ordered GaTe0.5Se0.25S0.25 in P3m1, trigonal by SevenNet-0+D3(BJ) (machine-learned potential) → minimum optical phonon frequency ω_min at the Γ point (imaginary modes negative) 17.46 cm^-1
K2MnPI in Ima2, +1% biaxial strain in the (100) plane by MACE-MPA-0 (machine-learned potential) (remark: not the ground state) → volume per atom 33.7 Å³ per atom
zirconium aluminum carbide Zr5Al2C3 in R-3m, rhombohedral, -4.5% biaxial strain in the (0001) plane, other dimensions held by GGA-PBEsol → calculated energy band gap 0.00 eV
Pd3Rh3SbBi5 in Cm by MACE-MPA-0 (machine-learned potential) → formation enthalpy -0.30 eV atom⁻¹